Computed values

According to HSE06 hybrid DFT, N_i point defect near the SiO2-on-Si3N4 interface (z = 5.9 Å into a-Si3N4 (z = 0 at interface 1), nearest bonded atoms 3 Si at q = +1 and 3 Si at q = -1) (remark: one site in one model; shallow levels aren't counted; the defect moves or rebonds away from this site) has a most stable defect charge state with the Fermi energy at the amorphous Si3N4 valence-band edge of 1 e and a q at E_F = E_CBM of amorphous Si3N4 of -1 e.